monoclinic Si$_{6}$CSn$_{2}$Ge$_{3}$ (C2), biaxially strained by -1.6% in the (001) plane | HISS | calculated direct gap E$_{g}$,dir 0.719 eV | E(ε) − E(0) 6.786 meV/atom | mean biaxial stress (tension positive) -3.416 GPa